{"formula": "epsilon1-Cu3Ge", "sg": "Pmmn", "case": "-1.5% [001] uniaxial strain", "xc": "vdW-DF-cx", "DOS near E_F (about ±0.2 eV) [states/eV per atom]": 0.268, "strain energy per atom [meV atom⁻¹]": 0.827, "longitudinal stress in uniaxial tension (+) or compression (−) [GPa]": -1.531}
{"formula": "LaCuNiGe2", "sg": "I-4m2", "xc": "WC", "DOS near E_F (about ±0.2 eV) [states/eV per atom]": 0.450}
{"formula": "Sc2SbSe", "sg": "P4/mmm", "xc": "DFT-LDA", "DOS near E_F (about ±0.2 eV) [states/eV per atom]": 0.441, "average Fermi velocity [10⁵ m/s]": 5.629, "isotropic shear modulus μ (Hill approximation) [GPa]": 49.08, "Young's modulus E in the Hill approximation [GPa]": 123.5, "elastic stiffness coefficient c11 [GPa]": 144.8, "elastic stiffness coefficient c12 [GPa]": 86.33}
{"formula": "MoRu2Co", "sg": "P4/mmm", "xc": "GGA-PBEsol", "DOS near E_F (about ±0.2 eV) [states/eV per atom]": 0.883, "average Fermi velocity [10⁵ m/s]": 4.110, "isotropic shear modulus μ (Hill approximation) [GPa]": 168.2, "Young's modulus E in the Hill approximation [GPa]": 428.1, "elastic stiffness coefficient c11 [GPa]": 470.0, "elastic stiffness coefficient c12 [GPa]": 221.5}
{"formula": "Ru6GeSi2", "sg": "P-6", "xc": "GGA-PBEsol", "DOS near E_F (about ±0.2 eV) [states/eV per atom]": 0.741, "isotropic shear modulus μ (Hill approximation) [GPa]": 102.7, "Young's modulus E in the Hill approximation [GPa]": 272.1, "elastic stiffness coefficient c11 [GPa]": 380.2, "elastic stiffness coefficient c12 [GPa]": 232.2, "elastic stiffness coefficient c13 [GPa]": 179.4}
{"formula": "Y2InSn", "sg": "Amm2", "xc": "HSE06 hybrid DFT", "DOS near E_F (about ±0.2 eV) [states/eV per atom]": 0.571, "average Fermi velocity [10⁵ m/s]": 4.396}
{"formula": "La3FeBi", "sg": "R3m", "case": "(0001) biaxial strain, ε = +1%", "xc": "r2SCAN meta-GGA", "DOS near E_F (about ±0.2 eV) [states/eV per atom]": 0.807, "strain energy per atom [meV atom⁻¹]": 1.961, "average in-plane stress (tensile positive) [GPa]": 1.074}
{"formula": "SnSi4Ge2C", "sg": "Pm", "case": "+2% biaxial strain in the (001) plane", "xc": "DFT-LDA", "DOS near E_F (about ±0.2 eV) [states/eV per atom]": 0.104, "strain energy per atom [meV atom⁻¹]": 8.195, "average in-plane stress (tensile positive) [GPa]": 3.589}
{"formula": "Rh", "sg": "P6_3/mmc", "case": "(0001) biaxial strain, ε = +2%", "xc": "DFT-LDA", "DOS near E_F (about ±0.2 eV) [states/eV per atom]": 1.495, "average Fermi velocity [10⁵ m/s]": 4.037, "strain energy per atom [meV atom⁻¹]": 19.44, "average in-plane stress (tensile positive) [GPa]": 10.79}
{"formula": "AlCu", "sg": "P6/mmm", "case": "+2.4% uniaxial strain along [1-100], other dimensions held", "xc": "r2SCAN meta-GGA", "DOS near E_F (about ±0.2 eV) [states/eV per atom]": 0.290, "longitudinal stress in uniaxial tension (+) or compression (−) [GPa]": 4.557}
{"formula": "TiOsCoGa", "sg": "F-43m", "case": "keeping the TiFeCoGa lattice", "xc": "r2SCAN meta-GGA", "DOS near E_F (about ±0.2 eV) [states/eV per atom]": 0.166, "average Fermi velocity [10⁵ m/s]": 1.949, "max. atomic spin moment m_s [μ_B]": 0.000}
{"formula": "τ-MnAl", "sg": "P4/mmm", "xc": "BEEF-vdW", "DOS near E_F (about ±0.2 eV) [states/eV per atom]": 0.548, "average Fermi velocity [10⁵ m/s]": 4.618, "spin polarisation in the vicinity of the Fermi level [%]": -39.55, "max. atomic spin moment m_s [μ_B]": 2.400, "lab value": "MnAl (τ, P4/mmm): ordered moment 1.94 μB (for Mn)"}
{"formula": "ZrTiNi2Ge4", "sg": "P4mm", "case": "at 10 gigapascals", "xc": "rev-vdW-DF2", "DOS near E_F (about ±0.2 eV) [states/eV per atom]": 0.664}
{"formula": "Ti2ZnGa", "sg": "I4/mmm", "xc": "mBEEF", "DOS near E_F (about ±0.2 eV) [states/eV per atom]": 0.809, "average Fermi velocity [10⁵ m/s]": 3.294}
{"formula": "NbPtAl2", "sg": "P4/mmm", "xc": "DFT-LDA", "DOS near E_F (about ±0.2 eV) [states/eV per atom]": 0.473, "average Fermi velocity [10⁵ m/s]": 4.210}
{"formula": "CuPtSn8", "sg": "C222", "xc": "GGA-PBEsol", "DOS near E_F (about ±0.2 eV) [states/eV per atom]": 0.403}
{"formula": "CaAl2GaSi", "sg": "I4mm", "xc": "LDA+U", "DOS near E_F (about ±0.2 eV) [states/eV per atom]": 0.441}
{"formula": "NbMoN", "sg": "P4/nmm", "case": "+1% biaxial strain in the (001) plane", "xc": "DFT-LDA", "DOS near E_F (about ±0.2 eV) [states/eV per atom]": 0.324, "strain energy per atom [meV atom⁻¹]": 5.157, "average in-plane stress (tensile positive) [GPa]": 6.696}
{"formula": "Mo2ZrN", "sg": "Cmmm", "xc": "rev-vdW-DF2", "DOS near E_F (about ±0.2 eV) [states/eV per atom]": 0.848, "average Fermi velocity [10⁵ m/s]": 3.340}
{"formula": "cubic BaPbO3", "sg": "Pm-3m", "xc": "SCAN", "DOS near E_F (about ±0.2 eV) [states/eV per atom]": 0.411}
{"formula": "VW3CN3", "sg": "P-6m2", "xc": "GGA-PBEsol", "DOS near E_F (about ±0.2 eV) [states/eV per atom]": 0.422, "isotropic shear modulus μ (Hill approximation) [GPa]": 256.7, "Young's modulus E in the Hill approximation [GPa]": 632.4, "elastic stiffness coefficient c11 [GPa]": 728.7, "elastic stiffness coefficient c12 [GPa]": 198.7, "elastic stiffness coefficient c13 [GPa]": 196.8}
{"formula": "CaZrCo2", "sg": "P4/mmm", "xc": "DFT-LDA", "DOS near E_F (about ±0.2 eV) [states/eV per atom]": 0.664, "average Fermi velocity [10⁵ m/s]": 2.412, "max. atomic spin moment m_s [μ_B]": 0.000}
{"formula": "Ta3In", "sg": "P4/mmm", "case": "(100) biaxial strain, ε = -1.2%", "xc": "rev-vdW-DF2", "DOS near E_F (about ±0.2 eV) [states/eV per atom]": 0.575, "average Fermi velocity [10⁵ m/s]": 3.558, "strain energy per atom [meV atom⁻¹]": 3.800, "average in-plane stress (tensile positive) [GPa]": -2.554}
{"formula": "BaRhCoP2", "sg": "I-4m2", "xc": "PBEsol+SOC", "DOS near E_F (about ±0.2 eV) [states/eV per atom]": 0.863}